crystal; space group; theory; result
Ni1 Pd5; C2/m; PET-OMat-S (machine-learned potential); bulk modulus 160 GPa
Co1 Mo1 Ta1 Ti1; F-43m; EAM (force field); "shear modulus (Hill average) 49.48 GPa; Young's modulus (Hill average) 134.7 GPa; elastic constant C11 190.6 GPa; elastic constant C12 147.2 GPa; elastic constant C44 85.03 GPa; Poisson's ratio (Hill average) 0.361"